Simulation summary

DFT-r2SCAN run on interstitial O in amorphous Ga-Zn-O with an Ga/Zn atomic ratio of 1/1, charge -1, with O bonded to Zn at 1.98 Å, Ga at 2.01 Å, Zn at 2.06 Å, Zn at 2.19 Å (remark: a learned potential made the glass; a lower form of another sort isn't counted) finished: net atomic charge of that O from Bader analysis = -1.13 e
DFT-r2SCAN run on interstitial O in amorphous Ga-Zn-O with an Ga/Zn atomic ratio of 1/5, charge -1, with O bonded to Zn at 1.99 Å, Zn at 2.01 Å, Zn at 2.08 Å (remark: a learned potential made the glass) finished: net atomic charge of that O from Bader analysis = -1.07 e
DFT-r2SCAN run on interstitial oxygen in amorphous In2O3, charge -1, with O bonded to In at 2.15 Å, In at 2.23 Å, In at 2.47 Å (remark: a learned potential made the glass) finished: net atomic charge of that O from Bader analysis = -0.90 e